DFT results

Q: What does PBEsol at r²SCAN's lattice give for N_O in monoclinic hafnium dioxide (charge state -1, 4-fold coordinated O site, C1 symmetry)?
A: The mean distance from N to 4 Hf neighbours (for the defect's N) is 2.135 Å.